First-principles data

AlN, As_Al, charge -1, spin 1/2, about Cs symmetry, nucleus: As with 2 N at 1.95 Å, part of the defect and with the most spin
functional: HSE06 hybrid DFT
remark: this charge is never the stable one
arsenic-75 quadrupolar coupling constant C_Q: -176 MHz
η_EFG: 0.46
∫(ρ↑ − ρ↓) dV over the atom's Voronoi cell: 0.472 electrons
local s-channel spin population (PAW-sphere projection): 0.011 electrons
atomic p spin population ρ_p (PAW sphere): 0.272 electrons
d contribution to the site's PAW-sphere spin magnetisation: 0.009 electrons

GaAs, (V_Ga + N_As) complex, charge -2, spin 1/2, about C1 symmetry, nucleus: As with 4 Ga at 2.45 to 2.50 Å, 7.71 Å from the atom with the most spin
functional: DD-PBE0 on HSE06 geometries
arsenic-75 quadrupolar coupling constant C_Q: 12.5 MHz
∫(ρ↑ − ρ↓) dV over the atom's Voronoi cell: 0.036 electrons

monoclinic HfO2 (P21/c), As on Hf's site, charge -2, spin 1/2, about C1 symmetry, nucleus: As with 2 O at 1.85 to 1.86 Å, part of the defect and with the most spin
functional: DD-PBE0 on HSE06 geometries
remark: this charge is never the stable one
arsenic-75 quadrupolar coupling constant C_Q: -271 MHz
∫(ρ↑ − ρ↓) dV over the atom's Voronoi cell: 0.612 electrons

alpha-quartz SiO2, (V_O + As_Si) complex, charge 0, spin 1/2, about C1 symmetry, nucleus: As with 3 O at 1.77 to 1.78 Å, part of the defect, 2.93 Å from the atom with the most spin
functional: DD-PBE0 on HSE06 geometries
arsenic-75 quadrupolar coupling constant C_Q: -186 MHz
∫(ρ↑ − ρ↓) dV over the atom's Voronoi cell: 0.167 electrons

4H-SiC (P6_3mc), (O_C + As_Si) complex, 4H polytype, charge +2, spin 1/2, on the hexagonal site of C and the quasi-cubic site of Si, about Cs symmetry, nucleus: As with 3 C at 1.90 Å, part of the defect and with the most spin
functional: PBEsol on HSE06 geometries
arsenic-75 quadrupolar coupling constant C_Q: -12.5 MHz
∫(ρ↑ − ρ↓) dV over the atom's Voronoi cell: 0.388 electrons